Within LDA, GaAl2N3 in P-3m1 (+2.4% shear strain between [0001] and [1-100]) is found to have an energy relative to the unstrained cell of 2.888 meV/atom and a shear stress of 4.519 GPa.
Within MACE-MPA-0 (machine-learned potential), luzonite Cu3AsS4 (uniaxially strained by +3% along [100], zero transverse strain) is found to have an energy relative to the unstrained cell of 4.149 meV/atom and a uniaxial stress, positive in tension of 2.353 GPa.
gray antimony (Sb) (-1% (11-20) biaxial strain) was studied in r²SCAN+D3(BJ)-ATM, where its energy relative to the unstrained cell equals 1.539 meV/atom and its mean in-plane stress, positive in tension equals -0.803 GPa.
rutile PbO2 (-1.2% (100) biaxial strain) was studied in LDA, where its energy relative to the unstrained cell equals 1.123 meV/atom and its mean in-plane stress, positive in tension equals -1.399 GPa.
tetragonal AgKC2 in P4/mmm, tetragonal (-0.75% (110) biaxial strain) was studied in PBEsol, where its energy relative to the unstrained cell equals 1.513 meV/atom and its mean in-plane stress, positive in tension equals -1.405 GPa.
wolframite-type InVO4 in P2/c (+1.5% biaxial strain in the (100) plane, other dimensions held) was studied in r²SCAN+SOC, where its energy relative to the unstrained cell equals 5.897 meV/atom and its mean in-plane stress, positive in tension equals 5.554 GPa.
monoclinic PbSrBa2Se4 in P2/m, monoclinic (+2.25% (001) biaxial strain) was studied in r2SCAN, where its energy relative to the unstrained cell equals 6.753 meV/atom and its mean in-plane stress, positive in tension equals 1.413 GPa.
Within PBEsol, tetragonal Al2InP2As in I-4m2, tetragonal (-4.5% (110) biaxial strain) is found to have an energy relative to the unstrained cell of 34.01 meV/atom and a mean in-plane stress, positive in tension of -5.540 GPa.
zinc blende ZnO (uniaxial [001] strain of -2.4%) was studied in PET-OMAD-S (machine-learned potential), where its energy relative to the unstrained cell equals 1.157 meV/atom and its uniaxial stress, positive in tension equals -1.239 GPa.
monoclinic Ge5C3 in Cm, monoclinic (-1% (001) biaxial strain) was studied in PET-OMat-S (machine-learned potential), where its energy relative to the unstrained cell equals 1.794 meV/atom and its mean in-plane stress, positive in tension equals -1.884 GPa.
Within MACE-MPA-0 (machine-learned potential), ZrGeO4 in Cmmm (-2.25% biaxial strain in the (010) plane, other dimensions held) is found to have an energy relative to the unstrained cell of 22.61 meV/atom and a mean in-plane stress, positive in tension of -14.76 GPa.
Within PBEsol, monoclinic HgCdSr4As4 in Cm, monoclinic ((001) plane strained biaxially by +1%, remaining dimensions unchanged) is found to have an energy relative to the unstrained cell of 2.005 meV/atom and a mean in-plane stress, positive in tension of 1.124 GPa.
Within PET-OMat-S (machine-learned potential), tetragonal In6TiHfSc4 in I4/mmm, tetragonal (+0.75% (001) biaxial strain) is found to have an energy relative to the unstrained cell of 0.705 meV/atom and a mean in-plane stress, positive in tension of 0.571 GPa.
monoclinic Mg6SSe2Te3 in Pm, monoclinic (-1.2% (100) biaxial strain) was studied in LDA, where its energy relative to the unstrained cell equals 1.569 meV/atom and its mean in-plane stress, positive in tension equals -0.737 GPa.
Within r2SCAN, Zn4InGaO7 in P63/mmc (+2.4% biaxial strain in the (0001) plane) is found to have an energy relative to the unstrained cell of 10.95 meV/atom and a mean in-plane stress, positive in tension of 5.972 GPa.
Within r²SCAN+D4, orthorhombic Ga2In3P3As2 in Imm2, orthorhombic (-1% (001) biaxial strain) is found to have an energy relative to the unstrained cell of 1.613 meV/atom and a mean in-plane stress, positive in tension of -1.080 GPa.